Calculated properties

SrMg<sub>6</sub>Cu<sub>2</sub> in P4/mmm by r²SCAN → reflectance (450 nm) 80 %, reflectance (550 nm) 79 %, reflectance (633 nm) 80 %, reflectance (650 nm) 80 %
SrPt<sub>2</sub>GaGe in P4/nmm by r²SCAN → reflectance (450 nm) 49 %, reflectance (550 nm) 57 %, reflectance (633 nm) 65 %, reflectance (650 nm) 66 %